We ran r²SCAN on GdMgPd [No. 189] and found that its formation energy is -0.65 eV per atom.
When Ru<sub>2</sub>ZrAl [No. 225] is calculated with r²SCAN, the formation energy is -0.74 eV per atom.
We ran r²SCAN on Gd3CoAl3Si2 [P-62m] and found that its formation energy is -0.67 eV per atom.
We ran r2SCAN+rVV10 on C<sub>2</sub>H<sub>6</sub>O<sub>6</sub>Sr [No. 19] and found that its formation energy is -1.40 eV per atom.
When Zr<sub>3</sub>NiAs<sub>2</sub> [No. 62] is calculated with r²SCAN, the formation energy is -1.05 eV per atom.
When C<sub>2</sub>H<sub>3</sub>ClCuN [No. 62] is calculated with r2SCAN+rVV10, the formation energy is -0.18 eV per atom.
When Ag<sub>3</sub>BiBr<sub>2</sub>Cl<sub>6</sub> [No. 12] is calculated with r2SCAN+rVV10, the formation energy is -0.72 eV per atom.
When CrMnPd<sub>14</sub> [No. 123] is calculated with r²SCAN, the formation energy is -0.14 eV per atom.
We ran r2SCAN+rVV10 on MgTlBi [No. 62] and found that its formation energy is -0.20 eV per atom.
When Sr<sub>2</sub>WO<sub>5</sub> [No. 63] is calculated with r²SCAN, the formation energy is -2.81 eV per atom.
We ran r²SCAN on LaAgAsF [No. 129] and found that its formation energy is -2.11 eV per atom.
We ran r2SCAN+U on Mg<sub>3</sub>FeCr<sub>8</sub>O<sub>16</sub> [No. 1] and found that its formation energy is -2.51 eV per atom.